crystal	system	theory	remark	result
clean rutile SnO2(110)	ordered monolayer of the carboxylic acid C7HF5O2 (R-COOH → RCOO* + H*, R = pentafluorophenyl, H* on a surface anion)	rev-vdW-DF2	not checked against measurements; sensitive to the slab's thickness; a small difference, which magnifies errors	ΔE per added molecule (1.86 → 2.33 molecules/nm², ΔE < 0 favorable) -2.5 eV; ΔE per added molecule (2.33 → 3.11 molecules/nm², ΔE < 0 favorable) -2.4 eV
clean rutile TiO2(110)	ordered monolayer of the amine C10H6F17N (R-NH2 → RNH2*, R = 1H,1H,2H,2H-perfluorodecyl)	r2SCAN+rVV10 on rev-vdW-DF2 geometries	not checked against measurements; sensitive to the slab's thickness; a small difference, which magnifies errors	ΔE per added molecule (2.09 → 2.61 molecules/nm², ΔE < 0 favorable) -2.3 eV; ΔE per added molecule (2.61 → 3.49 molecules/nm², ΔE < 0 favorable) -1.4 eV
clean Ag(111)	ordered monolayer of the alcohol C8H18O (R-OH → RO* + ½ H2, R = octyl)	optB88-vdW on rev-vdW-DF2 geometries	not checked against measurements; a small difference, which magnifies errors	ΔE per added molecule (3.97 → 4.63 molecules/nm², ΔE < 0 favorable) -1.0 eV; ΔE per added molecule (4.63 → 5.56 molecules/nm², ΔE < 0 favorable) -0.5 eV
uncoated RuAl(110) substrate	ordered monolayer of the thiol C11H24S (R-SH → RS* + ½ H2, R = undecyl)	optB88-vdW on rev-vdW-DF2 geometries	not checked against measurements; r2SCAN+rVV10's magnetism here may be an artefact; a small difference, which magnifies errors	ΔE per added molecule (3.19 → 3.99 molecules/nm², ΔE < 0 favorable) -3.6 eV; ΔE per added molecule (3.99 → 5.32 molecules/nm², ΔE < 0 favorable) -2.7 eV
bare W(110)	ordered monolayer of the thiol C11H25NS (R-SH → RS* + ½ H2, R = 11-aminoundecyl)	r2SCAN+rVV10 on rev-vdW-DF2 geometries	not checked against measurements; a small difference, which magnifies errors	ΔE per added molecule (3.54 → 4.04 molecules/nm², ΔE < 0 favorable) -3.7 eV; ΔE per added molecule (4.04 → 4.72 molecules/nm², ΔE < 0 favorable) -3.0 eV
uncoated NiAl(110) substrate	ordered monolayer of the phosphonic acid C11H25O3P (R-PO(OH)2 → RPO3H* + ½ H2, R = undecyl)	rev-vdW-DF2	not checked against measurements; a small difference, which magnifies errors	ΔE per added molecule (3.46 → 4.33 molecules/nm², ΔE < 0 favorable) -3.7 eV
bare GaN(10-10)	ordered monolayer of the carboxylic acid C12H24O2 (R-COOH → RCOO* + H*, R = undecyl, H* on a surface anion)	r2SCAN+rVV10 on rev-vdW-DF2 geometries	not checked against measurements; a small difference, which magnifies errors	ΔE per added molecule (2.43 → 3.04 molecules/nm², ΔE < 0 favorable) -4.4 eV; ΔE per added molecule (3.04 → 4.06 molecules/nm², ΔE < 0 favorable) -3.2 eV
bare Al(111)	ordered monolayer of the thiol C4H10S (R-SH → RS* + ½ H2, R = butyl)	optB88-vdW on rev-vdW-DF2 geometries	not checked against measurements; a thicker slab binds a little more weakly; a small difference, which magnifies errors	ΔE per added molecule (3.63 → 4.15 molecules/nm², ΔE < 0 favorable) -1.5 eV; ΔE per added molecule (4.15 → 4.84 molecules/nm², ΔE < 0 favorable) -1.3 eV
H–Si(110) (one H on each surface Si)	ordered monolayer of the alkyne C12H5F17 (Si-H* + R-C≡CH → Si-CH=CHR*, R = 1H,1H,2H,2H-perfluorodecyl)	rev-vdW-DF2	not checked against measurements; a small difference, which magnifies errors	ΔE per added molecule (2.39 → 3.19 molecules/nm², ΔE < 0 favorable) -2.6 eV
clean Pd(111)	ordered monolayer of the thiol C4H10S (R-SH → RS* + ½ H2, R = butyl)	optB88-vdW on rev-vdW-DF2 geometries	not checked against measurements; r2SCAN+rVV10's magnetism here may be an artefact; a small difference, which magnifies errors	ΔE per added molecule (3.81 → 4.36 molecules/nm², ΔE < 0 favorable) -1.3 eV; ΔE per added molecule (4.36 → 5.09 molecules/nm², ΔE < 0 favorable) -1.3 eV
clean Pt(111)	ordered monolayer of the carboxylic acid C7H6O2 (R-COOH → RCOO* + ½ H2, R = phenyl)	r2SCAN+rVV10 on rev-vdW-DF2 geometries	not checked against measurements; a small difference, which magnifies errors	ΔE per added molecule (3.75 → 4.28 molecules/nm², ΔE < 0 favorable) -1.4 eV; ΔE per added molecule (4.28 → 5.00 molecules/nm², ΔE < 0 favorable) -1.1 eV
pristine m-HfO2(001)	ordered monolayer of the carboxylic acid C13H23F3O2 (R-COOH → RCOO* + H*, R = 12,12,12-trifluorododecyl, H* on a surface anion)	rev-vdW-DF2	not checked against measurements; the surface may rebuild to a lower form; a small difference, which magnifies errors; at one density or more, includes a rearrangement of the surface	ΔE per added molecule (2.53 → 3.79 molecules/nm², ΔE < 0 favorable) -3.2 eV
clean Co(0001)	ordered monolayer of the phosphonic acid C7H9O3P (R-PO(OH)2 → RPO3H* + ½ H2, R = benzyl)	r2SCAN+rVV10 on rev-vdW-DF2 geometries	not checked against measurements; a small difference, which magnifies errors	ΔE per added molecule (3.17 → 3.81 molecules/nm², ΔE < 0 favorable) -2.5 eV; ΔE per added molecule (3.81 → 4.76 molecules/nm², ΔE < 0 favorable) -2.6 eV
bare tetragonal SrTiO3(001), SrO-ended	ordered monolayer of the phosphonic acid C6H7O3P (R-PO(OH)2 → RPO3H* + H*, R = phenyl, H* on a surface anion)	r2SCAN+rVV10 on rev-vdW-DF2 geometries	not checked against measurements; a small difference, which magnifies errors; at one density or more, protons moved, so the layer isn't quite the equation's product; at one density or more, includes a rearrangement of the surface	ΔE per added molecule (2.20 → 3.30 molecules/nm², ΔE < 0 favorable) -2.5 eV
clean Cu(100)	ordered monolayer of the sulfonic acid C4H10O3S (R-SO3H → RSO3* + ½ H2, R = butyl)	r2SCAN+rVV10 on rev-vdW-DF2 geometries	not checked against measurements; a small difference, which magnifies errors	ΔE per added molecule (3.94 → 4.51 molecules/nm², ΔE < 0 favorable) -2.0 eV; ΔE per added molecule (4.51 → 5.26 molecules/nm², ΔE < 0 favorable) -1.1 eV
hydroxylated monoclinic ZrO2(-111), with 4.5 bridging OH per nm²	ordered monolayer of the silanetriol C12H28O3Si (O-H* + R-Si(OH)3 → O-Si(OH)2R* + H2O, R = dodecyl)	r2SCAN+rVV10 on rev-vdW-DF2 geometries	not checked against measurements; the silanes aren't cross-linked; a small difference, which magnifies errors; at one density or more, includes a rearrangement of the surface; at one density or more, protons moved, so the layer isn't quite the equation's product	ΔE per added molecule (2.25 → 4.51 molecules/nm², ΔE < 0 favorable) -1.6 eV
clean Rh(111)	ordered monolayer of the phosphonic acid C8H19O3P (R-PO(OH)2 → RPO3H* + ½ H2, R = octyl)	r2SCAN+rVV10 on rev-vdW-DF2 geometries	not checked against measurements; a small difference, which magnifies errors	ΔE per added molecule (3.22 → 4.02 molecules/nm², ΔE < 0 favorable) -2.5 eV; ΔE per added molecule (4.02 → 4.60 molecules/nm², ΔE < 0 favorable) -2.0 eV
clean Mo(110)	ordered monolayer of the thiol C11H25NS (R-SH → RS* + ½ H2, R = 11-aminoundecyl)	BEEF-vdW on rev-vdW-DF2 geometries	not checked against measurements; a small difference, which magnifies errors	ΔE per added molecule (3.58 → 4.09 molecules/nm², ΔE < 0 favorable) -2.4 eV; ΔE per added molecule (4.09 → 4.77 molecules/nm², ΔE < 0 favorable) -2.4 eV
clean Ti(0001)	ordered monolayer of the thiol C6H6S (R-SH → RS* + ½ H2, R = phenyl)	rev-vdW-DF2	not checked against measurements; r2SCAN+rVV10's magnetism here may be an artefact; a small difference, which magnifies errors; at one density or more, a ring has leant over, and binds through its carbons; at one density or more, a packing with broken molecules is lower, so the layer may not last; at one density or more, without spin, though the layer may be magnetic	ΔE per added molecule (3.37 → 3.85 molecules/nm², ΔE < 0 favorable) -7.5 eV
clean Ir(111)	ordered monolayer of the carboxylic acid C13H23F3O2 (R-COOH → RCOO* + ½ H2, R = 12,12,12-trifluorododecyl)	r2SCAN+rVV10 on rev-vdW-DF2 geometries	not checked against measurements; a thicker slab probably binds a little more strongly; a small difference, which magnifies errors	ΔE per added molecule (3.14 → 3.93 molecules/nm², ΔE < 0 favorable) -2.1 eV; ΔE per added molecule (3.93 → 4.49 molecules/nm², ΔE < 0 favorable) -2.4 eV
uncoated AlN(10-10) substrate	ordered monolayer of the carboxylic acid C7H5F9O2 (R-COOH → RCOO* + H*, R = 1H,1H,2H,2H-perfluorohexyl, H* on a surface anion)	optB88-vdW on rev-vdW-DF2 geometries	not checked against measurements; a small difference, which magnifies errors	ΔE per added molecule (2.16 → 2.59 molecules/nm², ΔE < 0 favorable) -4.6 eV; ΔE per added molecule (2.59 → 3.24 molecules/nm², ΔE < 0 favorable) -5.8 eV
H–Ge(111) (one H on each surface Ge)	ordered monolayer of the alkene C20H40 (Ge-H* + R-CH=CH2 → Ge-CH2CH2R*, R = octadecyl)	BEEF-vdW on rev-vdW-DF2 geometries	not checked against measurements; a small difference, which magnifies errors	ΔE per added molecule (3.61 → 4.81 molecules/nm², ΔE < 0 favorable) -2.2 eV
clean Ta(110)	ordered monolayer of the phosphonic acid C18H39O3P (R-PO(OH)2 → RPO3H* + ½ H2, R = octadecyl)	optB88-vdW on rev-vdW-DF2 geometries	not checked against measurements; a small difference, which magnifies errors	ΔE per added molecule (4.35 → 5.21 molecules/nm², ΔE < 0 favorable) -5.0 eV
clean Ru(0001)	ordered monolayer of the carboxylic acid C8H8O2 (R-COOH → RCOO* + ½ H2, R = benzyl)	optB88-vdW on rev-vdW-DF2 geometries	not checked against measurements; a small difference, which magnifies errors	ΔE per added molecule (3.17 → 3.97 molecules/nm², ΔE < 0 favorable) -2.5 eV; ΔE per added molecule (3.97 → 4.54 molecules/nm², ΔE < 0 favorable) -0.1 eV
clean Re(0001)	ordered monolayer of the thiol C6H6S (R-SH → RS* + ½ H2, R = phenyl)	optB88-vdW on rev-vdW-DF2 geometries	not checked against measurements; a small difference, which magnifies errors	ΔE per added molecule (4.36 → 5.08 molecules/nm², ΔE < 0 favorable) -2.1 eV
uncoated Cu2O(111) substrate	ordered monolayer of the carboxylic acid C12H25NO2 (R-COOH → RCOO* + H*, R = 11-aminoundecyl, H* on a surface anion)	r2SCAN+rVV10 on rev-vdW-DF2 geometries	not checked against measurements; a non-stoichiometric surface may be more stable; a small difference, which magnifies errors; at one density or more, not every molecule is bonded to the surface; at one density or more, protons moved, so the layer isn't quite the equation's product; at one density or more, includes a rearrangement of the surface	ΔE per added molecule (3.23 → 4.84 molecules/nm², ΔE < 0 favorable) -2.1 eV
diamond(111), with one H on each top C atom	ordered monolayer of the alkyne C10H18 (C-H* + R-C≡CH → C-CH=CHR*, R = octyl)	BEEF-vdW on rev-vdW-DF2 geometries	not checked against measurements; a small difference, which magnifies errors	ΔE per added molecule (3.65 → 4.56 molecules/nm², ΔE < 0 favorable) -1.4 eV; ΔE per added molecule (4.56 → 5.21 molecules/nm², ΔE < 0 favorable) -0.9 eV
uncoated TiN(100) substrate	ordered monolayer of the carboxylic acid C12H25NO2 (R-COOH → RCOO* + ½ H2, R = 11-aminoundecyl)	BEEF-vdW on rev-vdW-DF2 geometries	not checked against measurements; a small difference, which magnifies errors	ΔE per added molecule (3.20 → 3.74 molecules/nm², ΔE < 0 favorable) -3.6 eV; ΔE per added molecule (3.74 → 4.48 molecules/nm², ΔE < 0 favorable) -2.6 eV
bare Ni(111)	ordered monolayer of the amine C8H19N (R-NH2 → RNH2*, R = octyl)	BEEF-vdW on rev-vdW-DF2 geometries	not checked against measurements; a small difference, which magnifies errors	ΔE per added molecule (3.85 → 4.81 molecules/nm², ΔE < 0 favorable) -1.6 eV
bare WC(0001), ending in W	ordered monolayer of the carboxylic acid C5H10O2 (R-COOH → RCOO* + ½ H2, R = butyl)	r2SCAN+rVV10 on rev-vdW-DF2 geometries	not checked against measurements; a small difference, which magnifies errors; at one density or more, a carboxylate has bent over, and binds through its carbon too	ΔE per added molecule (3.90 → 4.55 molecules/nm², ΔE < 0 favorable) -2.4 eV; ΔE per added molecule (4.55 → 5.47 molecules/nm², ΔE < 0 favorable) -2.9 eV
uncoated RuO2(110) substrate	ordered monolayer of the thiol C12H26S (R-SH → RS* + H*, R = dodecyl, H* on a surface anion)	optB88-vdW on rev-vdW-DF2 geometries	not checked against measurements; r2SCAN+rVV10's magnetism here may be an artefact; a small difference, which magnifies errors; at one density or more, a packing that reacted further is lower, so the layer may not last; at one density or more, without spin, though the layer may be magnetic	ΔE per added molecule (3.40 → 5.10 molecules/nm², ΔE < 0 favorable) -2.5 eV
adsorbate-free W2N(001) (tetragonal, β-Mo2N prototype)	ordered monolayer of the amine C4H11N (R-NH2 → RNH2*, R = butyl)	r2SCAN+rVV10 on rev-vdW-DF2 geometries	not checked against measurements; the uncoated surface has a lower, rebuilt form; a small difference, which magnifies errors	ΔE per added molecule (3.64 → 5.46 molecules/nm², ΔE < 0 favorable) -1.5 eV